Calculated properties

compound & symmetry & case & method & result \\
\hline
orthorhombic FeCo₂B & #62 & ε_biax = -1% in the (100) plane & MACE-MPA-0 (machine-learned potential) & energy difference ΔE with respect to the unstrained lattice 1.830 meV atom⁻¹; average in-plane stress (tensile positive) -3.019 GPa \\
OsO2F4 & P61 & +0.5% biaxial strain in the (0001) plane & rVV10 & energy difference ΔE with respect to the unstrained lattice 0.079 meV atom⁻¹; average in-plane stress (tensile positive) 0.206 GPa \\
zircon-type ZrSiO₄ & - & ε_biax = -1% in the (110) plane & SevenNet-0 (machine-learned potential) & energy difference ΔE with respect to the unstrained lattice 2.150 meV atom⁻¹; average in-plane stress (tensile positive) -3.054 GPa \\
orthorhombic CsRbLi₂Br₄ & #44 & shear strain of +2.4% between the [100] and [010] directions & GGA-PBEsol & energy difference ΔE with respect to the unstrained lattice 0.296 meV atom⁻¹; shear stress σs 0.124 GPa \\
rhombohedral SrCaO₂ & #166 & ε_biax = -1% in the (0001) plane & rigid-ion Morse (force field) & energy difference ΔE with respect to the unstrained lattice 1.359 meV atom⁻¹; average in-plane stress (tensile positive) -1.474 GPa \\
cubic CoNi₃Se₄ & #215 & ε_biax = -1% in the (110) plane & MACE-MPA-0 (machine-learned potential) & energy difference ΔE with respect to the unstrained lattice 0.856 meV atom⁻¹; average in-plane stress (tensile positive) -0.751 GPa \\
cubic yttrium zirconate (Y₂Zr₂O₇) & #227 & +1.2% [001] uniaxial strain & r2SCAN meta-GGA & energy difference ΔE with respect to the unstrained lattice 1.456 meV atom⁻¹; uniaxial stress (+ tensile, − compressive) 3.186 GPa \\
CoCrS₂Br₂ & - & isolated sheet, uniaxially strained by +2% along a shortest lattice vector, transverse dimensions unchanged & MACE-MPA-0 (machine-learned potential) & energy difference ΔE with respect to the unstrained lattice 2.761 meV atom⁻¹; uniaxial stress (tension positive) 1.677 N/m \\
monoclinic Lu₂ScAlO₆ & #12 & -3% [010] uniaxial strain & MACE-MPA-0 (machine-learned potential) & energy difference ΔE with respect to the unstrained lattice 7.857 meV atom⁻¹; uniaxial stress (+ tensile, − compressive) -7.484 GPa \\
trigonal Be₃Zn₃S₄Te₂ & #156 & ε_biax = -1.5% in the (0001) plane & PET-OMat-S (machine-learned potential) & energy difference ΔE with respect to the unstrained lattice 4.162 meV atom⁻¹; average in-plane stress (tensile positive) -2.250 GPa \\
orthorhombic Sn₄CSi₃ & #38 & ε_biax = -1% in the (001) plane & PET-MAD-S 1.6 (machine-learned potential) & energy difference ΔE with respect to the unstrained lattice 1.487 meV atom⁻¹; average in-plane stress (tensile positive) -0.993 GPa \\
tetragonal Zr₄PtCu & #97 & ε_biax = +1% in the (100) plane & EAM (force field) & energy difference ΔE with respect to the unstrained lattice 0.603 meV atom⁻¹; average in-plane stress (tensile positive) 0.468 GPa \\
pyrite-type PbO2 & Pa-3 & +3% uniaxial strain along [111], other dimensions held & r2SCAN meta-GGA & energy difference ΔE with respect to the unstrained lattice 8.177 meV atom⁻¹; uniaxial stress (+ tensile, − compressive) 6.984 GPa \\
kesterite CZTSe & - & -2% [100] uniaxial strain & r2SCAN meta-GGA & energy difference ΔE with respect to the unstrained lattice 1.352 meV atom⁻¹; uniaxial stress (+ tensile, − compressive) -0.884 GPa \\
Na6AsPS8 & Pm & -1% uniaxial strain along [001] & GGA-PBEsol & energy difference ΔE with respect to the unstrained lattice 0.120 meV atom⁻¹; uniaxial stress (+ tensile, − compressive) -0.138 GPa \\
tetragonal LiAgCrO₄ & #82 & +2.4% [001] uniaxial strain & WC & energy difference ΔE with respect to the unstrained lattice 0.596 meV atom⁻¹; uniaxial stress (+ tensile, − compressive) 0.573 GPa \\